Computed values

At the r²SCAN level, NaSnTl2 in P4/mmm shows a mean atomic volume of 27 Å³/atom.